Computed values

1. C13H13AgN2O2S (space group #2): r2SCAN+rVV10 mean Bader charge (Ag) 0.55 e, mean Bader charge (C) 0.08 e, mean Bader charge (O) -1.40 e, mean Bader charge (N) -1.38 e, mean Bader charge (H) 0.06 e, mean Bader charge (S) 3.17 e
2. VScCl6 (space group #15): r2SCAN+U+rVV10 mean Bader charge (Sc) 2.01 e, mean Bader charge (V) 1.78 e, mean Bader charge (Cl) -0.63 e
3. Rh5Gd (space group #191): DFT (r2SCAN) mean Bader charge (Gd) 1.71 e, mean Bader charge (Rh) -0.34 e
4. TmSmLi2Se4 (space group #10): DFT (r2SCAN) mean Bader charge (Li) 0.91 e, mean Bader charge (Sm) 1.86 e, mean Bader charge (Tm) 1.91 e, mean Bader charge (Se) -1.40 e
5. Tl3Br2Cl (space group Immm): r2SCAN+rVV10 mean Bader charge (Tl) 0.69 e, mean Bader charge (Br) -0.67 e, mean Bader charge (Cl) -0.73 e
6. C12H10Li2O6 (space group C2/c): r2SCAN+rVV10 mean Bader charge (Li) 0.91 e, mean Bader charge (H) 0.30 e, mean Bader charge (C) 0.26 e, mean Bader charge (O) -1.32 e
7. Ga2RhY2 (space group #12): DFT (r2SCAN) mean Bader charge (Y) 1.63 e, mean Bader charge (Rh) -1.44 e, mean Bader charge (Ga) -0.91 e
8. RhZnLa2O6 (space group #148): DFT (r2SCAN) mean Bader charge (La) 2.16 e, mean Bader charge (Zn) 1.40 e, mean Bader charge (Rh) 1.57 e, mean Bader charge (O) -1.21 e
9. GaNbTi3 (space group #11): DFT (r2SCAN) mean Bader charge (Ti) 0.70 e, mean Bader charge (Nb) -0.77 e, mean Bader charge (Ga) -1.34 e
10. CuNi3 (space group #59): DFT (r2SCAN) mean Bader charge (Ni) -0.01 e, mean Bader charge (Cu) 0.02 e
11. B2 TlTb: DFT (r2SCAN) mean Bader charge (Tb) 1.33 e, mean Bader charge (Tl) -1.33 e
12. NpU2Rb2S6 (space group #12): r2SCAN+rVV10 mean Bader charge (Rb) 0.82 e, mean Bader charge (U) 2.02 e, mean Bader charge (Np) 1.90 e, mean Bader charge (S) -1.26 e
13. Bi3Mg2Sb3O14 (space group R-3m): DFT (r2SCAN) mean Bader charge (Bi) 2.01 e, mean Bader charge (Mg) 1.77 e, mean Bader charge (Sb) 3.09 e, mean Bader charge (O) -1.35 e
14. Ga2Ti5P2 (space group #64): DFT (r2SCAN) mean Bader charge (Ti) 1.23 e, mean Bader charge (Ga) -1.31 e, mean Bader charge (P) -1.77 e
15. In15Co2Eu3 (space group #127): DFT (r2SCAN) mean Bader charge (Eu) 1.22 e, mean Bader charge (Co) -0.53 e, mean Bader charge (In) -0.17 e
16. CuSc2Si (space group #38): DFT (r2SCAN) mean Bader charge (Sc) 1.55 e, mean Bader charge (Cu) -1.45 e, mean Bader charge (Si) -1.65 e